Q: What does r2SCAN+rVV10 give for monoclinic Zn3CoTe5 in P21 (remark: the magnetic order is undecided)?
A: The maximum local magnetic moment is 1.20 Bohr magnetons, the saturation magnetization is 0.05 T, the magnitude of the spin polarisation P at the Fermi energy is 80 % and the E(lowest non-FM order) − E(FM) is 0.0 meV per magnetic atom.

Task: estimate the r2SCAN+U result for Fe2MoO6 in I41md.
Answer: maximum local magnetic moment 3.96 Bohr magnetons, saturation magnetization 0.00 T and E(lowest non-FM order) − E(FM) -125 meV per magnetic atom

Q: What does DFT-r2SCAN give for monoclinic SrCu2F6 in C2/c (remark: the magnetic order is undecided)?
A: The maximum local magnetic moment is 0.76 Bohr magnetons, the saturation magnetization is 0.02 T and the E(lowest non-FM order) − E(FM) is -14 meV per magnetic atom.

Task: estimate the r2SCAN+U result for monoclinic CuFeCrO3 in P21/m (remark: the magnetic order is undecided).
Answer: maximum local magnetic moment 3.41 Bohr magnetons, saturation magnetization 0.27 T and E(lowest non-FM order) − E(FM) -24 meV per magnetic atom

Q: What does DFT-r2SCAN give for monoclinic La2CoAs4 in Pm?
A: The maximum local magnetic moment is 1.37 Bohr magnetons, the saturation magnetization is 0.00 T, the magnitude of the spin polarisation P at the Fermi energy is 0.00 % and the E(lowest non-FM order) − E(FM) is -30 meV per magnetic atom.

Q: What does DFT-r2SCAN give for hexagonal TiVS2 in P63/mmc?
A: The maximum local magnetic moment is 2.06 Bohr magnetons, the saturation magnetization is 0.00 T, the magnitude of the spin polarisation P at the Fermi energy is 0.00 % and the E(lowest non-FM order) − E(FM) is -315 meV per magnetic atom.

Q: What does DFT-r2SCAN give for orthorhombic NbMn2Co3B3 in Pmma?
A: The maximum local magnetic moment is 2.94 Bohr magnetons, the saturation magnetization is 1.18 T, the magnitude of the spin polarisation P at the Fermi energy is 58 % and the E(lowest non-FM order) − E(FM) is 54.7 meV per magnetic atom.

Q: What does DFT-r2SCAN give for orthorhombic Mn3Co4Pd in Amm2?
A: The maximum local magnetic moment is 3.59 Bohr magnetons, the saturation magnetization is 2.16 T, the magnitude of the spin polarisation P at the Fermi energy is 14 % and the E(lowest non-FM order) − E(FM) is 85 meV per magnetic atom.

Task: estimate the DFT-r2SCAN result for orthorhombic Fe4C in Cmmm.
Answer: maximum local magnetic moment 2.56 Bohr magnetons, saturation magnetization 2.16 T, magnitude of the spin polarisation P at the Fermi energy 19 % and E(lowest non-FM order) − E(FM) 240 meV per magnetic atom

Q: What does DFT-r2SCAN give for Mn5ZnN2 in Cmmm?
A: The maximum local magnetic moment is 3.18 Bohr magnetons, the saturation magnetization is 0.00 T, the magnitude of the spin polarisation P at the Fermi energy is 0.00 % and the E(lowest non-FM order) − E(FM) is -77 meV per magnetic atom.

Task: estimate the DFT-r2SCAN result for triclinic Ag3Mn(NO3)F6 in P1 (remark: the magnetic order is undecided).
Answer: maximum local magnetic moment 2.46 Bohr magnetons, saturation magnetization 0.19 T and E(lowest non-FM order) − E(FM) -1 meV per magnetic atom

Task: estimate the r2SCAN+rVV10 result for monoclinic Ni3GeS5 in P21/m.
Answer: maximum local magnetic moment 1.19 Bohr magnetons, saturation magnetization 0.00 T and magnitude of the spin polarisation P at the Fermi energy 0.00 %